{"formula": "beta-silicon nitride", "case": "Ta on the Si site", "xc": "DD-RSH-CAM", "remark": "this charge state isn't settled", "r_min(Ta–N), charge state q = +1 [Å]": 1.90, "Ta displacement from the ideal lattice site, charge state +1 [Å]": 0.12, "r_min(Ta–N), charge state q = 0 [Å]": 1.94, "Ta displacement from the ideal lattice site, charge state 0 [Å]": 0.23, "r_min(Ta–N), charge state q = -1 [Å]": 1.96, "Ta displacement from the ideal lattice site, charge state -1 [Å]": 0.35}
{"formula": "cubic boron nitride", "case": "interstitial Ta atom", "xc": "DFT (r2SCAN)", "r_min(Ta–N), charge state q = +3 [Å]": 1.84, "r_min(Ta–N), charge state q = +2 [Å]": 1.83, "r_min(Ta–N), charge state q = +1 [Å]": 1.85, "r_min(Ta–B), charge state q = -1 [Å]": 1.90}
{"formula": "YAl3N4", "sg": "Cm", "case": "Ta on Al's site, an ordered alloy, on the 2a site with 4 N neighbours at a mean 1.95 Å", "xc": "DD-RSH-CAM", "r_min(Ta–N), charge state q = +2 [Å]": 1.90, "Ta displacement from the ideal lattice site, charge state +2 [Å]": 0.05, "r_min(Ta–N), charge state q = +1 [Å]": 1.93, "Ta displacement from the ideal lattice site, charge state +1 [Å]": 0.15, "r_min(Ta–N), charge state q = 0 [Å]": 1.93, "Ta displacement from the ideal lattice site, charge state 0 [Å]": 0.24}
{"formula": "wurtzite GaN", "sg": "P63mc", "case": "Ta on Ga's site", "xc": "hybrid DFT (HSE06)", "r_min(Ta–N), charge state q = +2 [Å]": 1.94, "Ta displacement from the ideal lattice site, charge state +2 [Å]": 0.04, "r_min(Ta–N), charge state q = +1 [Å]": 1.97, "Ta displacement from the ideal lattice site, charge state +1 [Å]": 0.11}